Calculated properties

Calculations on BaMg3 in Fm-3m with DFT (r2SCAN) yield an electron occupation of the 5p subshell per barium atom of 6.0 and a mean energy of the filled barium 5p states measured from the Fermi level of -13.65 eV.
Calculations on Hf2NiGa3 in Cm with DFT (r2SCAN) yield a partial DOS of Hf 5d states at EF per eV and Hf atom of 0.68, a partial DOS of Ni 3d states at EF per eV and Ni atom of 0.48, a partial DOS of Ga 4s states at EF per eV and Ga atom of 0.014 and a partial DOS of Ga 4p states at EF per eV and Ga atom of 0.15.
Calculations on Sc2PtAu in P4/mmm with DFT (r2SCAN) yield a colour parameter L* of 70, an a* value of 10, a b* of 32 and a CIELAB chroma C* of 34.
With r2SCAN+rVV10, we obtain for Rb2KGaBi2 in Ibam a Vzz at the Bi nucleus of -60.9 ×10²¹ V/m², a quadrupole asymmetry parameter for bismuth of 0.30, a Bi quadrupolar coupling constant CQ (absolute value) of 621 MHz and a highest ν_NQR(Bi) of 103 MHz.
With DFT (r2SCAN), we obtain for Sr3ZnO4 in Cmmm a Vzz at the Zn nucleus of 8.59 ×10²¹ V/m², a quadrupole asymmetry parameter for zinc of 0.30, a Zn quadrupolar coupling constant CQ (absolute value) of 25.3 MHz and a highest ν_NQR(Zn) of 7.47 MHz.
With DFT (r2SCAN), we obtain for CaYMgIn in F-43m a partial DOS of Ca 3d states at EF per eV and Ca atom of 0.50, a partial DOS of Y 4d states at EF per eV and Y atom of 0.83, a partial DOS of In 5s states at EF per eV and In atom of 0.019 and a partial DOS of In 5p states at EF per eV and In atom of 0.098.
Calculations on NaBa4B3N6 in Im-3m with DFT (r2SCAN) yield a quadrupole asymmetry parameter for boron of 0.00, a B quadrupolar coupling constant CQ (absolute value) of 3.34 MHz, a highest ν_NQR(B) of 1.67 MHz, a Vzz at the N nucleus of -0.40 ×10²¹ V/m², a quadrupole asymmetry parameter for nitrogen of 0.00 and a N quadrupolar coupling constant CQ (absolute value) of 0.200 MHz.
With DFT (r2SCAN), we obtain for BaAgPuO5 in C2/c a dNN(Pu–O) of 1.87 Å, a dNN(Ag–O) of 2.16 Å and a dNN(Ba–O) of 2.66 Å.